First-principles data

According to r2SCAN+rVV10//rev-vdW-DF2, the conversion of adsorbed Mo(NH3)F5 to adsorbed Mo(NH2)(HF)F4 on Mo/N-terminated β-Mo2N(001) (remark: the same calculation in rev-vdW-DF2 missed its lab check; may include the slab's own magnetism; a reactant or product has no intact minimum; further bonds break past the saddle) has an ETS − EIS, with the adsorbed reactant as initial state of 0.41 eV.
According to r2SCAN+rVV10//rev-vdW-DF2, the reaction CH3CH(CH2)CH3* → CH3C(CH2)CH3* + H* on Al/Sc-terminated Al3Sc(111) (remark: the same calculation in rev-vdW-DF2 missed its lab check) has an ETS − EIS, with the adsorbed reactant as initial state of 0.73 eV.
According to optB88-vdW//rev-vdW-DF2, the dissociation of adsorbed CpH into adsorbed Cp and H on the Al-terminated RuAl(100) surface (remark: the same calculation in rev-vdW-DF2 missed its lab check) has an ETS − EIS, with the adsorbed reactant as initial state of 0.78 eV and a TS energy vs. gas-phase reactant of -0.79 eV.
According to r2SCAN+rVV10//rev-vdW-DF2, the CHCHC(O)CHCCHC* fragmentation step giving CCHCCHCO* + C2H2* on an Ni(111) slab (remark: the same calculation in rev-vdW-DF2 missed its lab check) has an ETS − EIS, with the adsorbed reactant as initial state of 0.64 eV.
At the RPBE//rev-vdW-DF2 level, CHCHCHC(C)C(a) → CHCHCH(a) + CCC(a), NiSi(111), Ni/Si termination shows an ETS − EIS, with the adsorbed reactant as initial state of 0.91 eV.
According to r2SCAN+rVV10//rev-vdW-DF2, the ring-opening step cyclo[CCCCH(O)CHCH]* -> CCHCHCH(O)CC* on the Mo(321) surface (remark: the same calculation in rev-vdW-DF2 missed its lab check; the barrier may be too low, as DFT didn't follow the whole path) has an ETS − EIS, with the adsorbed reactant as initial state of 0.69 eV.
At the RPBE//rev-vdW-DF2 level, the reaction cyclo[CH2CH2CH2CH2CHCH]* → cyclo[CH2CH2CH2CHCHCH]* + H* on Si-terminated C49-TiSi2(021) (axes a < c < b) shows an ETS − EIS, with the adsorbed reactant as initial state of 1.23 eV and a TS energy vs. gas-phase reactant of 1.14 eV.
According to r2SCAN+rVV10//rev-vdW-DF2, the reaction Ru(tmm)(CO)3* → Ru(tmm)(CO)2* + CO* on Ru(0001) precovered with 3.1 tmm per nm² (1.59 nm² cell, tmm: trimethylenemethane) (remark: the same calculation in rev-vdW-DF2 missed its lab check on clean surfaces' barriers; getting through the layer probably has a higher barrier) has an ETS − EIS, with the adsorbed reactant as initial state of 0.53 eV and a TS energy vs. gas-phase reactant of -0.04 eV.